Simulation summary

amorphous indium gallium zinc oxide with an atomic ratio of In:Ga:Zn = 10:1:1, O atom (bonded to 4 In at 2.12 to 2.30 Å) (the lower in coupling of 2 such), defect-free, melt-quenched sample 4 by r2SCAN meta-GGA (remark: such values missed their lab check; a learned potential made the glass) → ¹⁷O quadrupolar coupling constant C_Q 1.35 MHz, electric-field-gradient (EFG) asymmetry η 0.88
Ag adatom on free-standing 1H-MoS<sub>2</sub> monolayer with a Mo monovacancy, at the saddle point for penetration through the sheet by r²SCAN+rVV10 → d<sub>⊥</sub> from the sheet mid-plane 0.00 angstrom, q<sub>Bader</sub>(Ag) 0.43 e, local magnetic moment on the Ag atom from Hirshfeld partitioning 0.05 μB, total spin moment of the cell 1 μB, nearest-neighbor Ag–S distance 2.56 angstrom, nearest-neighbor Ag–Mo distance 3.07 angstrom
Rh (Fm-3m), free-standing 1.1 nm thick (111) film, 5 atomic layers, with 8 N atoms/nm² adsorbed in an ordered layer on the top face, 300 K, current along [10-1] by PBEsol on rescaled r²SCAN geometries (remark: not checked against measurements; functionals differ widely on its moments) → Sharvin conductance per unit width with E<sub>F</sub> shifted by -0.2 eV 21.5 G₀/nm, Sharvin conductance per unit width with E<sub>F</sub> shifted by -0.1 eV 23.4 G₀/nm, Sharvin conductance per unit width with E<sub>F</sub> shifted by +0.1 eV 21.2 G₀/nm, Sharvin conductance per unit width with E<sub>F</sub> shifted by +0.2 eV 20.8 G₀/nm
hydroxylated α-Al2O3(0001), with 15.3 bridging OH per nm², Cl atom (in Cl3Hf; bonded to Hf; accepting an H bond from O; Cl-Hf 2.44 Å) of the adsorbed product of the step O-H* + HfCl4 → O-HfCl3* + HCl, coverage 0.73 per nm² by r²SCAN+rVV10 (remark: the product may have lower forms) → H-to-acceptor distance in the hydrogen bond received from oxygen 2.32 angstrom, height h above the top non-H atom of the adsorbate-free slab 2.7 angstrom